Simulation summary

Formula  Symmetry  Theory  Result
HfZr4TiN6  P4mm  DFT (PBEsol)  elastic constant C33 582.8 GPa; elastic constant C44 128.4 GPa; Poisson's ratio (Hill average) 0.245; longitudinal speed of sound in a polycrystal 7.760 km/s; transverse speed of sound in a polycrystal 4.508 km/s; elastic Debye temperature 662.1 K
ZrNb2Te6  P-31m  rVV10  elastic constant C33 44.97 GPa; elastic constant C44 16.81 GPa; Poisson's ratio (Hill average) 0.242
NbWS3Se  P3m1  r2SCAN+D3(BJ)  elastic constant C33 59.65 GPa; elastic constant C44 12.23 GPa; Poisson's ratio (Hill average) 0.250
CsGeSbCl6  P312  DFT (PBEsol)  elastic constant C33 14.00 GPa; elastic constant C44 5.67 GPa; Poisson's ratio (Hill average) 0.374; longitudinal speed of sound in a polycrystal 2.559 km/s; transverse speed of sound in a polycrystal 1.147 km/s; elastic Debye temperature 117.8 K